First-principles data

r²SCAN run on hexagonal TaMoCN (P-6m2, #187) finished: volume per atom = 10.8 Å^3/atom
WC run on cubic SrCaSn2O6 (Fm-3m, #225) (remark: doubtful: it includes the strain energy of another functional's geometry) finished: alloy formation enthalpy from the Pm-3m parent compounds CaSnO3 and SrSnO3 = 1.008 meV/atom
PBE+D3(BJ) run on monoclinic W2SSe3 (P2/m, #10), nanosheet, N = 2 layers finished: ionisation energy = 5.24 eV
GW (G0W0 from PBE) run on tetragonal Al2AsP (P-4m2, #115) finished: computed band-gap energy = 1.82 eV